Computed values

With optB88-vdW//rev-vdW-DF2, we obtain for the dissociation of adsorbed SiH3CH3 into adsorbed SiH2CH3 and H on F-covered, Si-terminated tetragonal MoSi2(112) (16.9 F nm⁻²) (surface cell area 1.24 nm²) (remark: the same calculation in rev-vdW-DF2 missed its lab check on clean surfaces' barriers; the surface itself rearranges; the layer rearranges into a higher form than its reference, and a lower one may exist; an adsorbed state may be short-lived; the layer has a lower arrangement that the search missed; may include a further rebuilding of the surface; only an estimate, as no saddle converged) a reverse activation barrier from the separately adsorbed products of 0.88 eV.
Calculations on the reaction SiH2Cl2* → SiH2Cl* + Cl* on Si-terminated IrSi(011) (axes b < a < c) precovered with 7.6 Si per nm² (1.57 nm² cell) with RPBE//rev-vdW-DF2 (remark: the surface itself rearranges) yield a reverse activation barrier from the separately adsorbed products of 1.55 eV.
With optB88-vdW//rev-vdW-DF2, we obtain for the reaction N2H4* → 2 NH2* on Rh(111) precovered with 11.9 F per nm² (1.01 nm² cell) (remark: the same calculation in rev-vdW-DF2 missed its lab check on clean surfaces' barriers; the layer rearranges into a higher form than its reference, and a lower one may exist) a reverse activation barrier from the separately adsorbed products of 1.42 eV.
Calculations on the surface reaction CH3OH_ads → CH3O_ads + H_ads on Ir(211) with 12.8 × 10¹⁴ cm⁻² of preadsorbed F (surface cell area 1.09 nm²) with r2SCAN+rVV10//rev-vdW-DF2 (remark: the same calculation in rev-vdW-DF2 missed its lab check on clean surfaces' barriers; the layer rearranges into a higher form than its reference, and a lower one may exist; the barrier may be far too high, as the path may not begin at the reactant's lowest pose) yield a reverse activation barrier from the separately adsorbed products of 0.84 eV.
Calculations on the SiH3CH3* → SiH2CH3* + H* step on CsCl-type RuSi(110) with Ru/Si termination and a CO precoverage of 6.2 nm⁻² (surface cell area 0.97 nm²) with rev-vdW-DF2 (remark: this method missed its lab check on clean surfaces' barriers) yield a reverse activation barrier from the separately adsorbed products of 0.93 eV, an energy of the transition state relative to the gas-phase reactant of -0.42 eV and an energy of the transition state less that on the clean surface, both relative to the gas of 0.87 eV.
Calculations on the Si2H6* → 2 SiH3* reaction on silicon-terminated NiSi2(111) carrying a 1.7 nm⁻² PF3 precoverage (surface cell area 1.15 nm²) with rev-vdW-DF2 (remark: this method missed its lab check on clean surfaces' barriers; an adsorbed state may be short-lived; only an estimate, as no saddle converged) yield a reverse activation barrier from the separately adsorbed products of 1.89 eV.
With rev-vdW-DF2, we obtain for the surface reaction SiH4* → SiH3* + H* over Mo(321) in the presence of 1.8 adsorbed acac groups per nm² (1.67 nm² cell, acac: acetylacetonate) (remark: this method missed its lab check on clean surfaces' barriers; the layer has a lower arrangement that the search missed) a reverse activation barrier from the separately adsorbed products of 1.89 eV and an energy of the transition state relative to the gas-phase reactant of -1.64 eV.
With r2SCAN+rVV10//rev-vdW-DF2, we obtain for the reaction Ru(dmpd)* → Ru* + dmpd* on Ru(10-15) precovered with 13.3 O per nm² (1.35 nm² cell, dmpd: 2,4-dimethylpentadienyl) (remark: the same calculation in rev-vdW-DF2 missed its lab check on clean surfaces' barriers; the layer rearranges into a higher form than its reference, and a lower one may exist; the surface itself rearranges; the search may have missed a lower arrangement of the layer; only an estimate, as no saddle converged) a reverse activation barrier from the separately adsorbed products of 2.61 eV.
With rev-vdW-DF2, we obtain for the splitting of surface-bound SiH3Cl into surface-bound SiH3 and Cl on the Co/Si-terminated (100) face of CoSi already carrying 3.4 CH2CHCH2 adsorbates per square nanometer (surface cell area 1.17 nm²) (remark: this method missed its lab check on clean surfaces' barriers; the layer rearranges into a higher form than its reference, and a lower one may exist) a reverse activation barrier from the separately adsorbed products of 0.97 eV, an energy of the transition state relative to the gas-phase reactant of -0.24 eV and an energy of the transition state less that on the clean surface, both relative to the gas of 0.93 eV.
Calculations on the elementary step Si3H8* → SiH3SiHSiH3* + H* on TaSi2(10-12) (Si termination) with N(CH3)2 pre-adsorbed at 3.9 per nm² (surface cell area 1.53 nm²) with rev-vdW-DF2 (remark: this method missed its lab check on clean surfaces' barriers; the surface itself rearranges; the layer rearranges into a higher form than its reference, and a lower one may exist; an adsorbed state may be short-lived; the saddle has no imaginary mode on a rigid slab; the saddle is mainly another motion than the bond's breaking) yield a reverse activation barrier from the separately adsorbed products of 1.41 eV.
Calculations on the transfer of one hydrogen atom from Si2H6* to the surface, leaving SiH3SiH2*, on Cl-modified NiSi(111) (Ni/Si-terminated, 6.9 preadsorbed Cl/nm²) (surface cell area 1.16 nm²) with RPBE//rev-vdW-DF2 (remark: the layer rearranges into a higher form than its reference, and a lower one may exist; the surface itself rearranges) yield a reverse activation barrier from the separately adsorbed products of 0.41 eV.
With rev-vdW-DF2, we obtain for the elementary step SiH3Cl* → SiH3* + Cl* on the Cl-precovered (8.9 per nm²) Si-terminated Mo3Si(110) surface (surface cell area 1.35 nm²) (remark: this method missed its lab check on clean surfaces' barriers; the layer rearranges into a higher form than its reference, and a lower one may exist; the saddle has no imaginary mode on a rigid slab; DFT didn't follow the whole path) a reverse activation barrier from the separately adsorbed products of 0.93 eV.